Computed values

crystal	space group	system	method	remark	result
trigonal ZnPt3Mn2	P-3m1	-	PBEsol	not the ground state	density of states within about 0.4 eV of the Fermi energy 0.533 states/eV per atom; electron spin polarization in an energy window around EF -26.90 %; max. atomic spin moment ms 3.772 μ_B
Ba3Ti2O7	Imm2	-2% biaxial strain in the (010) plane	PBEsol	doubtful	mh* (harmonic average over directions) 0.746 m0